First-principles data

r²SCAN run on monoclinic Ga3Mn6V (space group P2_1/m, monoclinic) finished: mean Bader charge (V) = 0.57 e, mean Bader charge (Mn) = 0.17 e, mean Bader charge (Ga) = -0.52 e